Compound & Space group & Case & Functional & Remark & Result \\
\hline
Ti7Rh & Immm & (100) surface, 6.1 Å film & HISS & - & workfunction 3.53 eV \\
monoclinic Ge2LaPt & P2_1/m, #11 & gallium substitutional on germanium (Ga_Ge) (3-fold site), 1 in every 16 substituted & GGA-PBEsol & - & DOS near E_F (about ±0.4 eV) 0.398 states/eV per atom \\
monoclinic Au4HfSc(010) slab & C2/m, #12 & 3.5 Å thin film & GGA-PBEsol & - & E_surf 1.75 J m⁻² \\
tetragonal Mo3Ta(101) slab & P4/nmm, #129 & 9.2 Å thin film & PET-OMAD-S (machine-learned potential) & - & E_surf 3.45 J m⁻² \\
Li2Cd2PSb & R3m & neutral Li-on-Cd antisite (next to 6 Li, 3 P and 1 Sb), 24-atom cell, from the pure elements & MS1 & doubtful: it includes the strain energy of another functional's geometry & energy of formation -0.83 eV \\
rhombohedral CaCuO6RuSr & R3, #146 & - & PBEsol+DMFT & - & max. long-lived d moment (PM state) 1.494 μB; maximum instantaneous local moment of a d shell 2.173 μB \\
tetragonal CaGaSc & P4/nmm, #129 & - & r²SCAN & - & a-axis lattice constant 4.763 Å; c-axis lattice parameter 6.952 Å \\
Cu2S4V & - & chlorine substitutional on sulfur (Cl_S) in a sheet, 1 in every 16 substituted & r²SCAN & - & a-axis lattice constant 5.392 Å; out-of-plane distance between the outermost atoms 2.655 Å; average bond length at the dopant site (3 nearest neighbors) 2.450 Å; relative variation of the area per atom -0.223 % \\